When FeO6SbSn (P-31c) is calculated with HSE06, the calculated energy band gap is 3.51 eV.

We ran HSE06 on CuMn4PaS8 (R3m) and found that its calculated energy band gap is 0.00 eV.

When ZnRh2O4 (Fd-3m) is calculated with GW (G₀W₀@r²SCAN), the calculated energy band gap is 2.33 eV. In experiments on ZnRh2O4 (Fd-3m), the optical gap is 2.1 eV (absorption onset, p-type).

We ran HSE06 on Br8NpTlZn2 (R-3) and found that its calculated energy band gap is 3.80 eV.

We ran r²SCAN+rVV10 on C16H32N2O9 (C2) and found that its calculated energy band gap is 5.43 eV.

When C12H12N4NiO4 (Fddd) is calculated with HSE06, the calculated energy band gap is 3.66 eV.

When Sr4AlNbO8 (P21/c) is calculated with HSE06, the calculated energy band gap is 4.61 eV.

When monoclinic Mo2O8Zr (C2/c) is calculated with GW (G₀W₀@r²SCAN), the calculated energy band gap is 4.77 eV.

When C8H12O2 (P21) is calculated with HSE06, the calculated energy band gap is 4.66 eV.

We ran HSE06 on AmO6Pa2 (P-3m1) and found that its calculated energy band gap is 0.00 eV.

When In2SiSr8 (Immm) is calculated with r2SCAN, the calculated energy band gap is 0.00 eV.

When Ag2BaGeS4 (I222) is calculated with HSE06, the calculated energy band gap is 1.67 eV. In experiments on Ag2BaGeS4 (tetragonal, I-42m), the band gap is 2.12 eV.

When Cl6MgMnNa2 (R3) is calculated with r²SCAN+U, the calculated energy band gap is 4.96 eV.

When CuMg6O8Zn (P4/mmm) is calculated with r²SCAN+U, the calculated energy band gap is 0.00 eV.

We ran GW (G₀W₀@r²SCAN) on Al2CO (R-3m) and found that its calculated energy band gap is 2.30 eV.

When Ba2CuO6Sb (I4/mmm) is calculated with HSE06, the calculated energy band gap is 0.94 eV.